According to PBE, CoNi2Si6 (P-3m1) has a density of states N(E) averaged over approximately E_F ± 0.2 eV of 0.206 states/eV per atom.
According to r2SCAN, a neutral tungsten-on-molybdenum antisite defect (site 2 of 5) in ordered W0.375Mo0.625N (No. 6) (32-atom cell, from the pure elements) has an energy of formation of 0.63 eV.
At the LDA level, the ScGa3C3(11-20) surface (No. 187) (8.6 Å film) (remark: doubtful: it includes the strain energy of another functional's geometry) shows an E_surf of 0.14 J/m^2.
According to PBE, a (010) film of SrCaH4 (about 14 Å thick (on the ordered crystal's own axes), with Cl for the outermost H) has a calculated bandgap of 3.23 eV.
According to rev-vdW-DF2, CrAsSe4 (No. 10) has a heat of formation of -0.25 eV atom⁻¹.
According to PBEsol, the Pb3SeTe2(1 1 0) surface (No. 139) (9.5 Å film) has an E_vac − E_VBM of 4.46 eV.
According to PBE+D3(BJ), Nb3MoS8 (Cm) has a density of states N(E) averaged over approximately E_F ± 0.4 eV of 0.515 states/eV per atom.
At the PBE level, the TaNbCN(11-20) surface (No. 160) (4.7 Å film) shows a density of states N(E) averaged over approximately E_F ± 0.2 eV of 0.593 states/eV per atom.
At the PBEsol level, silver at the lead position in Li3Pb (No. 225) (1 in 8) (remark: doubtful) shows a substitutional energy of 0.71 eV.
According to SevenNet-0 (machine-learned potential), ScVGe4 (No. 22) has a lowest optical phonon frequency at Γ (imaginary shown as negative) of 67.64 cm⁻¹.
According to PBE, the AuCuBi(1 0 0) surface (No. 129) (8.4 Å film) (remark: doubtful: it includes the strain energy of another functional's geometry) has an E_surf of 0.55 J/m^2.
At the HSE06@PBE level, the (100) surface of α-PbO2-type GeO2 (Pbcn) (8.7 Å film) shows an E_vac − E_VBM of 9.76 eV.